## pristine Ru(0001), reaction SiH3(nBu) → SiH2(nBu)* + H* (SiH3(nBu) = butylsilane), 1.01 nm² cell, gas at 10 Pa
transition-state theory on optB88-vdW//r²SCAN+rVV10 results
remark: r2SCAN+rVV10 missed its lab check on sticking probabilities; an upper limit; no saddle was found; other bonds change too
log10 of the net rate per site in s⁻¹ at 150 °C, ignoring competing reactions: 4.4
log10 of the net rate per site in s⁻¹ at 250 °C, ignoring competing reactions: 4.4
log10 of the net rate per site in s⁻¹ at 350 °C, ignoring competing reactions: 4.4
log10 of the net rate per site in s⁻¹ at 450 °C, ignoring competing reactions: 4.3

## a-Si3N4 with 4.3 NH2/nm² and 4.3 NH/nm², reaction N-H* + HfCp2Me2 → N-Hf(C5H5)2Me* + CH4 (HfCp2Me2 = bis(cyclopentadienyl)dimethylhafnium) at a full inhibitor layer of acetylacetone (enol) (bound by Hacac + NH2* → C5H7O2* + NH3; 3.4 per nm²), 1.16 nm² cell, gas at 10 Pa
transition-state theory on optB88-vdW//r²SCAN+rVV10 results
remark: not checked against measurements; from a constrained structure, not a true saddle; its edge-sharing tetrahedra may be unusually reactive; one patch of a glass that a learned potential made; the final products' energy is unknown; the slab has a lower form; with estimated vibrations
log10 of the net rate per site in s⁻¹ at 150 °C, ignoring competing reactions: -89.3
log10 of the net rate per site in s⁻¹ at 250 °C, ignoring competing reactions: -72.8
log10 of the net rate per site in s⁻¹ at 350 °C, ignoring competing reactions: -61.6

## a-HfO2 (6.7 OH/nm²), reaction AsH3 → AsH2* + H*, 1.19 nm² cell, gas at 10 Pa
transition-state theory on ωB97M-V//r²SCAN+rVV10 results
remark: r2SCAN+rVV10 missed its lab check on sticking probabilities; one patch of a glass that a learned potential made; the product can fall back, so it assumes a further step that takes 1 s; with estimated vibrations
log10 of the net rate per site in s⁻¹ at 150 °C, ignoring competing reactions: -29.0
log10 of the net rate per site in s⁻¹ at 250 °C, ignoring competing reactions: -25.8
log10 of the net rate per site in s⁻¹ at 350 °C, ignoring competing reactions: -23.5
log10 of the net rate per site in s⁻¹ at 450 °C, ignoring competing reactions: -21.9

## a-SiO2 (4.1 OH/nm²), reaction O-[C3H9Si]* + ZrCl4 → O-ZrCl3* + [C3H9Si]Cl at a full inhibitor layer of (dimethylamino)trimethylsilane (bound by SiMe3(NMe2) + H* → SiC3H9* + C2H7N; 2.8 per nm²), less one molecule per cell,, 1.45 nm² cell, gas at 10 Pa
transition-state theory on r²SCAN+rVV10 results
remark: not checked against measurements; one patch of a glass that a learned potential made; the slab has a lower form; with estimated vibrations
log10 of the net rate per site in s⁻¹ at 150 °C, ignoring competing reactions: -9.1
log10 of the net rate per site in s⁻¹ at 250 °C, ignoring competing reactions: -7.4
log10 of the net rate per site in s⁻¹ at 350 °C, ignoring competing reactions: -6.3

## a-Al2O3 (7.2 OH/nm²), reaction [C5H9O2]* + Mo(CO)6 → [C5H9O2]Mo(CO)5* + CO at a full inhibitor layer of pivalic acid (bound by tBuCOOH + OH* → C5H9O2* + H2O; 3.6 per nm²), less one molecule per cell,, 1.11 nm² cell, gas at 10 Pa
transition-state theory on ωB97M-V//r²SCAN+rVV10 results
remark: not checked against measurements; one patch of a glass that a learned potential made; the slab has a lower form; with estimated vibrations
log10 of the net rate per site in s⁻¹ at 150 °C, ignoring competing reactions: -12.8
log10 of the net rate per site in s⁻¹ at 250 °C, ignoring competing reactions: -10.4
log10 of the net rate per site in s⁻¹ at 350 °C, ignoring competing reactions: -8.8

## pristine W(110), reaction MoCp2H2 → MoH(C5H5)2* + H* (MoCp2H2 = bis(cyclopentadienyl)dihydridomolybdenum) at a full inhibitor layer of bis(dimethylamino)dimethylsilane (bound by SiMe2(NMe2)2 → SiC4H12N* + C2H6N*; 1.3 per nm²), 1.48 nm² cell, gas at 10 Pa
transition-state theory on r²SCAN+rVV10 results
remark: not checked against measurements; assumes that the H is carried off; from a constrained structure, not a true saddle; the inhibitors move aside, over an unknown barrier; the top may be a constrained point on the way into the layer; with estimated vibrations
log10 of the net rate per site in s⁻¹ at 150 °C, ignoring competing reactions: -16.2
log10 of the net rate per site in s⁻¹ at 250 °C, ignoring competing reactions: -13.3
log10 of the net rate per site in s⁻¹ at 350 °C, ignoring competing reactions: -11.2

## pristine Cu(111), reaction RuO4 → RuO3* + O* at a full inhibitor layer of trichloro(propyl)silane (bound by Si(nPr)Cl3 → SiC3H7Cl2* + Cl*; 2.0 per nm²), 1.48 nm² cell, gas at 10 Pa
transition-state theory on rev-vdW-DF2//r²SCAN+rVV10 results
remark: not checked against measurements; from a constrained structure, not a true saddle; the inhibitors move aside, over an unknown barrier; the rate leaves out the wait in a deeper state, so may be far too fast; the top may be a constrained point on the way into the layer; with estimated vibrations
log10 of the net rate per site in s⁻¹ at 150 °C, ignoring competing reactions: 1.8
log10 of the net rate per site in s⁻¹ at 250 °C, ignoring competing reactions: 1.5
log10 of the net rate per site in s⁻¹ at 350 °C, ignoring competing reactions: 1.4